DFT results

Task: estimate the LAK result for TaPd5 [C2/m] (remark: doubtful: it includes the strain energy of another functional's geometry).
Answer: formation energy per atom -0.27 eV per atom

Q: What does PET-OMat-S (machine-learned potential) give for W2Rh4CuNi [P4/mmm] (1:1 superlattice)?
A: The mean atomic volume is 13.8 Å³/atom.